Computed values

B7N4P3 (I-4m2)
functional: r²SCAN+rVV10
calculated direct gap Eg,dir: 1.020 eV

AuSbSe2 (R-3m)
functional: rSCAN
calculated direct gap Eg,dir: 1.520 eV

In7PAs6 (R3m), at 8 GPa
functional: r²SCAN+D3(BJ)-ATM
calculated direct gap Eg,dir: 0.803 eV

Zn8SeTe7 (P3m1), -2% biaxial strain in the (10-10) plane
functional: r2SCAN
calculated direct gap Eg,dir: 1.146 eV